First-principles data

formula & functional & remark & result \\
\hline
single Ru adatom on the Cu(100) surface alloy with 25 at.% Au in the outermost layer & RPBE & not checked against measurements; the adatom is metastable, as it's lower once it enters or rearranges the surface; the added element's arrangement is assumed & hopping diffusion barrier E_hop along the lowest-barrier direction 0.651 eV; exchange-mechanism migration barrier of the adatom at the surface 0.340 eV \\
isolated Ag adatom on H-covered Si(111) (H bound 1:1 to the top-layer Si atoms) & HSE06//r2SCAN+rVV10 & the same calculation in r2SCAN+rVV10 missed its lab check on barriers; the program warned about an electronic state & hopping diffusion barrier E_hop along the lowest-barrier direction 0.011 eV \\
a single Cu adatom on one layer of pseudomorphic Ni on Co(0001) & RPBE & not checked against measurements; the added element's arrangement is assumed & hopping diffusion barrier E_hop along the lowest-barrier direction 0.057 eV \\
single adsorbed W atom on W(110) surface-alloyed with Ga to 25% of the top layer & PBEsol & not checked against measurements; the added element's arrangement is assumed & hopping diffusion barrier E_hop along the lowest-barrier direction 1.641 eV; exchange-mechanism migration barrier of the adatom at the surface 1.630 eV \\
a single Ru adatom on TiN(111), with a full layer of O in the places of the next N & RPBE & the same calculation in r2SCAN+rVV10 missed its lab check on barriers; an idealized termination & hopping diffusion barrier E_hop along the lowest-barrier direction 0.618 eV \\
single adsorbed Mo atom on Mo(110) surface-alloyed with Pd to 25% of the top layer & r2SCAN+rVV10 & not checked against measurements; the added element's arrangement is assumed & hopping diffusion barrier E_hop along the lowest-barrier direction 1.152 eV; exchange-mechanism migration barrier of the adatom at the surface 1.053 eV \\
a single W adatom on Ru(0001) under 1.5% of biaxial compression & PBEsol & not checked against measurements & hopping diffusion barrier E_hop along the lowest-barrier direction 0.638 eV \\
a single Mo adatom on Rh(111) with a quarter monolayer of C & r2SCAN+rVV10 & not checked against measurements; the slab's magnetism may be an artefact; the added element's arrangement is assumed & hopping diffusion barrier E_hop along the lowest-barrier direction 1.456 eV \\